First-principles data

* Mg<sub>3</sub>Pd<sub>4</sub>Sn<sub>2</sub> (P-3m1): HSE calculated E<sub>g</sub> 0.0 eV
* Ni5CuGa4 (P4/mmm): GGA-PBEsol average nearest-neighbour interatomic distance 2.472 angstrom, unit-cell edge length a 2.905 angstrom, lattice parameter c 13.90 angstrom, average distance from the Ni site to its first coordination shell 2.571 angstrom